Calculations on nitrogen on the oxygen site near the interface of a-SiO₂ on a-InGaZnO₄ (a-InGaZnO₄ side of interface 2, d = 6.3 Å) with HSE (remark: one site in one model; the glass itself may hold the carrier; includes a wider rearrangement of the stack; this method missed its lab check) yield a +2/-1 trap level above the valence band edge of amorphous InGaZnO₄ of 2.29 eV.